Computed values

Q: What does r²SCAN give for MgSc2Ba (No. 225)?
A: The calculated density is 3.561 g/cc, the average nearest-neighbor distance ⟨dNN⟩ is 3.365 Å, the a is 7.770 Å and the ⟨d⟩ from the Sc site to its 8 NNs is 3.365 Å.

Q: What does r²SCAN give for Al2MgBa2As4 (No. 12)?
A: The calculated density is 4.681 g/cc, the average nearest-neighbor distance ⟨dNN⟩ is 2.679 Å, the a is 15.88 Å, the unit-cell edge length b is 4.057 Å, the c-axis length is 7.589 Å and the β (conventional cell) is 108.8 °.

Q: What does r²SCAN give for ZnAu2Zr (No. 225)?
A: The calculated density is 12.86 g/cc, the average nearest-neighbor distance ⟨dNN⟩ is 2.848 Å, the a is 6.577 Å and the ⟨d⟩ from the Au site to its 8 NNs is 2.848 Å.

Task: estimate the r²SCAN result for TaZrC2 (No. 166).
Answer: calculated density 10.26 g/cc, average nearest-neighbor distance ⟨dNN⟩ 2.267 Å, a 3.230 Å, c-axis length 15.92 Å and ⟨d⟩ from the Zr site to its 6 NNs 2.333 Å

Q: What does r2SCAN+D3(BJ) give for TiWSe3Te (No. 156)?
A: The calculated density is 7.397 g/cc, the average nearest-neighbor distance ⟨dNN⟩ is 2.595 Å, the a is 3.412 Å, the c-axis length is 26.55 Å and the ⟨d⟩ from the Ti site to its 6 NNs is 2.638 Å.

Q: What does r²SCAN give for MgHgSeTe (R3m)?
A: The calculated density is 5.783 g/cc, the average nearest-neighbor distance ⟨dNN⟩ is 2.692 Å, the a is 4.449 Å, the c-axis length is 21.68 Å and the ⟨d⟩ from the Hg site to its 4 NNs is 2.767 Å.

Task: estimate the HSE06+D3 result for Hg2Te2SeS3 (No. 8).
Answer: calculated density 6.632 g/cc, average nearest-neighbor distance ⟨dNN⟩ 2.471 Å, a 14.09 Å, unit-cell edge length b 3.845 Å, c-axis length 7.901 Å and β (conventional cell) 103.4 °

Task: estimate the r²SCAN result for ZrTi3S8 (R-3m).
Answer: calculated density 3.277 g/cc, average nearest-neighbor distance ⟨dNN⟩ 2.445 Å, a 6.966 Å, c-axis length 17.77 Å, mean Ti–neighbor distance (6 nearest neighbors) 2.436 Å and mean Zr–neighbor distance (6 nearest neighbors) 2.550 Å

In the lab, PtP2 (Pa-3) shows a density of 9.01 g/cm³ and a = 5.69 Å (C2 (pyrite type), diffraction).
Q: What does HSE06 give for pyrite-type PtP2 (Pa-3)?
A: The calculated density is 9.243 g/cc, the average nearest-neighbor distance ⟨dNN⟩ is 2.248 Å, the a is 5.695 Å and the mean nearest-neighbor distance dNN(P) is 2.177 Å.

Q: What does r²SCAN give for CdCaO2 (No. 123)?
A: The calculated density is 5.735 g/cc, the average nearest-neighbor distance ⟨dNN⟩ is 2.369 Å, the mean Ca–neighbor distance (6 nearest neighbors) is 2.373 Å and the mean Cd–neighbor distance (6 nearest neighbors) is 2.373 Å.

Task: estimate the r²SCAN result for BaNi2Ga2 (I4/mmm).
Answer: calculated density 6.737 g/cc, average nearest-neighbor distance ⟨dNN⟩ 2.614 Å, a 4.175 Å, c-axis length 11.14 Å and ⟨d⟩ from the Ni site to its 5 NNs 2.561 Å

Q: What does r²SCAN give for TiMoRu3Co3 (P4mm)?
A: The calculated density is 10.23 g/cc, the average nearest-neighbor distance ⟨dNN⟩ is 2.553 Å, the a is 3.696 Å, the c-axis length is 7.410 Å and the ⟨d⟩ from the Co site to its 12 NNs is 2.573 Å.

Q: What does PBEsol give for NiYB2 (No. 38)?
A: The calculated density is 5.282 g/cc, the average nearest-neighbor distance ⟨dNN⟩ is 1.961 Å, the a is 3.774 Å, the unit-cell edge length b is 4.786 Å, the c-axis length is 5.891 Å and the ⟨d⟩ from the Y site to its 14 NNs is 2.867 Å.

Q: What does HSE06 give for KAg2PTe4 (I-42m)?
A: The calculated density is 5.016 g/cc, the average nearest-neighbor distance ⟨dNN⟩ is 2.689 Å, the a is 7.369 Å, the c-axis length is 9.707 Å and the mean first-shell distance ⟨R⟩ for the Te site is 2.460 Å.

Task: estimate the r²SCAN result for Ag2AuAsSe4 (I-4).
Answer: calculated density 6.424 g/cc, average nearest-neighbor distance ⟨dNN⟩ 2.481 Å, a 5.991 Å, c-axis length 11.57 Å and ⟨d⟩ from the Au site to its 4 NNs 2.577 Å

Q: What does r²SCAN give for Zn3GaHf2 (No. 166)?
A: The calculated density is 10.67 g/cc, the average nearest-neighbor distance ⟨dNN⟩ is 2.716 Å, the a is 5.126 Å, the c-axis length is 12.78 Å and the ⟨d⟩ from the Zn site to its 6 NNs is 2.573 Å.

In the lab, unstrained C (diamond, Fd-3m) shows a density of 3.5 g/cm³ (300 K).
Q: What does r²SCAN give for C (Fd-3m) (-0.5% uniaxial strain along [110])?
A: The calculated density is 3.542 g/cc, the average nearest-neighbor distance ⟨dNN⟩ is 1.538 Å, the shortest center-to-vertex distance in the C coordination polyhedron is 1.538 Å, the longest C–neighbour distance in the first coordination sphere is 1.543 Å and the avg. transverse strain εT is 0.029 %.

Q: What does r²SCAN give for RuZrK2O6 (No. 225)?
A: The calculated density is 4.763 g/cc, the average nearest-neighbor distance ⟨dNN⟩ is 2.110 Å, the a is 7.995 Å and the ⟨d⟩ from the Zr site to its 6 NNs is 2.089 Å.

Task: estimate the HSE06 result for Ba4BiTe2Br (I4/mmm).
Answer: calculated density 5.207 g/cc, average nearest-neighbor distance ⟨dNN⟩ 3.480 Å, a 7.020 Å, c-axis length 14.15 Å and ⟨d⟩ from the Ba site to its 6 NNs 3.520 Å

Q: What does PBEsol give for Pb3Sn (No. 221)?
A: The calculated density is 10.53 g/cc, the average nearest-neighbor distance ⟨dNN⟩ is 3.456 Å, the a is 4.887 Å, the mean Pb–neighbor distance (12 nearest neighbors) is 3.456 Å and the mean Sn–neighbor distance (12 nearest neighbors) is 3.456 Å.

Q: What does r²SCAN give for Mo5Ti3 (No. 99)?
A: The calculated density is 8.132 g/cc, the average nearest-neighbor distance ⟨dNN⟩ is 2.689 Å, the a is 3.160 Å, the c-axis length is 12.74 Å and the mean first-shell distance ⟨R⟩ for the Ti site is 2.918 Å.

Q: What does HSE06 give for Ga2La2Te3Se (No. 6)?
A: The calculated density is 6.506 g/cc, the average nearest-neighbor distance ⟨dNN⟩ is 2.819 Å, the a is 6.175 Å, the unit-cell edge length b is 4.374 Å, the c-axis length is 8.307 Å and the β (conventional cell) is 90.22 °.

Task: estimate the r2SCAN+D3(BJ) result for Hf2ZrSSe5 (No. 156).
Answer: calculated density 6.505 g/cc, average nearest-neighbor distance ⟨dNN⟩ 2.647 Å, a 3.742 Å, c-axis length 18.43 Å and ⟨d⟩ from the Hf site to its 6 NNs 2.640 Å

Q: What does r²SCAN give for MoZrGe2Sb2 (No. 99)?
A: The calculated density is 8.164 g/cc, the average nearest-neighbor distance ⟨dNN⟩ is 2.779 Å, the a is 3.751 Å, the c-axis length is 8.327 Å and the ⟨d⟩ from the Mo site to its 9 NNs is 2.823 Å.